DFT results

| Crystal | Case | Functional | Remark | ΔH_298 with respect to the isolated reactants [kJ mol⁻¹] |
|---|---|---|---|---|
| pre-reactive complex for the protonolysis reaction AlCl3 + HCOOH → Al(HCOO)Cl2 + HCl in the gas phase | spin singlet | r2SCAN-D4//ωB97X-D3(BJ) | not checked against measurements | -140.0 |
| reactant complex of the gas-phase reaction HfCpCl3 + cyclo[OSiH2OSiH2] → Hf(OSiH2OSiH2Cl)CpCl2 | singlet; second reactant: a molecular model of a siloxane ring of two Si; surface modeled: silica | PW6B95-D3(BJ)//ωB97X-D3(BJ) | not checked against measurements | -76.4 |
| gas-phase MoO2I2···AlCl3 adduct formed prior to ligand exchange to MoO2ClI and AlCl2I | spin singlet | ωB97M-V//ωB97X-D3(BJ) | not checked against measurements | -93.0 |
| intermediate in the gas-phase formation of HfH(CH3O)3 and BH2OCH3 from Hf(CH3O)4 and BH3 via ligand exchange | spin multiplicity 1, containing both the breaking and the forming bonds | r2SCAN-D4//ωB97X-D3(BJ) | not checked against measurements | -140.5 |